First-principles data

HfB2 (P6/mmm, No. 191), Li-on-Hf substitution (Li_Hf) by RPBE on r2SCAN geometries (remark: not checked against measurements; may not be converged with the cell's size) -> dissolution energy of Li with elemental bulk Li and Hf as reference states 2.44 eV